Simulation summary

Q: What does HSE06 on r2SCAN geometries give for a Zn atom (bonded to 3 O; 2.79 Å from the defect) at interstitial H (charge +1; as a hydroxyl; nearest metals Ga at 2.4 Å, Zn at 2.6 Å, Zn at 2.7 Å, Zn at 2.8 Å and Ga at 3.2 Å) in amorphous indium gallium zinc oxide with an atomic ratio of In:Ga:Zn = 1:3:6 (remark: such values missed their lab check; a learned potential made the glass)?
A: The ⁶⁷Zn quadrupolar coupling constant C_Q is 53.7 MHz.

Q: What does rev-vdW-DF2//r2SCAN+rVV10 give for the reaction C3H7Cl2Si* + H* → C3H8 + Cl2Si* at a full inhibitor layer of trichloro(propyl)silane (bound by Si(nPr)Cl3 + H* → SiC3H7Cl2* + HCl; 2.7 per nm²) on OH-terminated amorphous Al2O3 (7.2 OH nm⁻²) (surface cell area 1.11 nm²) (remark: r2SCAN+rVV10 missed its lab check on layers' densities and losses; one patch of a glass that a learned potential made; the slab has a lower form)?
A: The ΔE_rxn (adsorbed products) is 2.15 eV, the reaction energy to the separated products is 2.14 eV and the by-product desorption energy is -0.02 eV.

Q: What does rev-vdW-DF2 give for the band of the Zn-O stretch of O bonded to Mo and Zn (mixed with the skeletal bend at Mo bonded to Cl and four O; one mode per cell) at the reacting site after the step O-H* + MoO2Cl2 → O-MoO2Cl* + HCl on hydroxylated wurtzite ZnO(0001) (5.6 bridging OH/nm²) (1.1 nm² surface cell) (remark: such values missed their lab check in r2SCAN+rVV10; the slab has an unscreened polarization field; the product may have lower forms)?
A: The harm. freq. is 413 cm^-1.

Q: What does r2SCAN+rVV10 give for polar orthorhombic HfO2 (space group Pca2_1) with 12.5% of the cations replaced by Lu and 12.5% by Ta (no applied stress, Hf24Lu4Ta4O64 quasirandom supercell (one configuration), homogeneous reversal via polar-spacer layer interchange)?
A: The average displacement of the anions with respect to the cations is 0.572 Å and the Z* of an anion averaged over its travel is -1.95 e.

Q: What does r2SCAN with semicore states give for an In atom (bonded to 6 O at 2.11 to 2.43 Å) in amorphous phase of InGaZnO4 (3 K/ps quench) (pristine structure from quench run 4) (remark: such values missed their lab check, which had only other elements; a learned potential made the glass)?
A: The indium-115 quadrupolar coupling C_Q is 109 MHz.

Task: estimate the HSE06 hybrid DFT result for substitutional Mg on the Al site (Mg_Al) in wurtzite aluminum nitride (ground-state configuration in each charge state) (remark: not checked against measurements).
Answer: defect relaxation volume for q = 0 5.4 Å^3, slope of the defect formation energy versus biaxial strain in the (001) plane (tensile positive) for charge state 0 -176 meV/% and dE_f/dε (uniaxial stress ∥ [100], tensile ε > 0, q = 0) -62 meV/%

Q: What does ωB97M-V//ωB97X-D3(BJ) give for gaseous Ni(CO)3(thf) (name: tricarbonyl(tetrahydrofuran)nickel)?
A: The cation relaxation energy (E_relaxed − E_neutral geometry) is -0.79 eV.

Q: What does HSE06 on r2SCAN geometries give for Si3Ge (P-4m2) with Al on 4.17% of the Si sites (1.5×10²¹ cm⁻³) (ordered alloy, periodic array of neutral dopants, site beside 2 Si and 2 Ge, at the undoped r2SCAN lattice, site symmetry mm2, no spin-orbit coupling) (remark: not checked against measurements; another form is close in energy, and other methods may prefer it)?
A: The valence band maximum relative to the Fermi level in the undoped crystal with the same hole density and a uniform neutralising background is 0.434 eV.

Q: What does r2SCAN+rVV10 give for initially bare CoSi2(111), ending in a Si-Co-Si trilayer, after adsorbing 3.6 F per nm² (1.10 nm² cell)?
A: The mean Bader charge before modification of surface Si bonded to 1 F of the added atoms is 0.41 e, the mean net atomic charge (Bader) after modification, surface Si with 1 added F neighbors is 1.21 e, the average backbond length to Co before the modification for surface Si bound to 1 of the added F (intact backbonds only) is 2.264 Å and the final mean length of surviving Si–Co back bonds at surface Si coordinated by 1 added F is 2.295 Å.

Q: What does r2SCAN meta-GGA give for an In atom (bonded to 6 O; 3.98 Å from the defect) at an O vacancy (charge +2; the missing O was bonded to 1 In, 1 Ga and 2 Zn; nearest metals Zn at 2.3 Å, In at 2.7 Å, Zn at 2.7 Å, Ga at 2.9 Å and Ga at 3.3 Å) in amorphous indium gallium zinc oxide with an atomic ratio of In:Ga:Zn = 3:1:2 (remark: not checked against measurements; a learned potential made the glass; without the cell's charged background, about 0.2 eV higher per unit of positive charge; with the core hole its sign may differ)?
A: The In 1s XPS binding energy shift (initial-state approximation) referenced to the mean of all In sites in the defect-free film is -0.10 eV and the initial-state contribution to the In 1s binding energy shift, referenced to the same atom with no defect present is 0.04 eV.

Task: estimate the DFT (PBEsol) result for S substituting for Al at the coincidence interface of Al-terminated θ-CuAl2(001) with O-terminated α-quartz SiO2(0001) (Γ = 1/1.08 atoms/nm², 3:5 interface supercell, twisted by 15°, SiO2 lattice strained 3.5% and -0.4%) (remark: not checked against measurements; an idealized interface, with no sites tried inside the SiO2; the partner has distorted).
Answer: E_seg,min (from a substitutional site in bulk CuAl2, negative if bound) -1.59 eV

Task: estimate the rev-vdW-DF2 result for Bi_2 on single-layer WSe2 (most favorable adsorption geometry found, cluster unreacted with the surface) (remark: the same calculation in r2SCAN+rVV10 missed its lab check).
Answer: average adatom–adatom binding energy per atom of the cluster, isolated-adatom reference (positive = attractive) 1.34 eV, binding energy of one atom to the rest of the adsorbed cluster, relative to an isolated adatom (positive if bound) 2.67 eV and cohesive energy per atom of the adsorbed cluster, including its bonding to the surface, vs. free atoms (positive = bound) 1.67 eV